Calculated properties

* PtNi2Ag3O6 in #12, (010) facet, 9.0 Å thick layer: HSE06 (remark: doubtful: it includes the strain energy of another functional's geometry) γ_surf 0.74 J m-2
* PdF3 in #150, (10-10) facet, 6.3 Å thick layer: r²SCAN+SOC (remark: doubtful: it includes the strain energy of another functional's geometry) γ_surf 0.40 J m-2
* MoPtNi2 in #139, (100) facet, 7.5 Å thick layer: r²SCAN γ_surf 2.54 J m-2
* TiVN in #14, (001) facet, 8.6 Å thick layer: r²SCAN γ_surf 2.89 J m-2